Computed values

[r²SCAN] monoclinic HfO2, tungsten on the hafnium site (W_Hf), spin magnetic moments of 2 and 1 μB in charge states -2 and -3, respectively, metastable in charge state -2 (remark: one charge is never the lowest (negative U); the same atoms are lower as another defect; such energies were too low in their lab check): vertical photoionisation energy for electron release from charge state -3 = 1.39 eV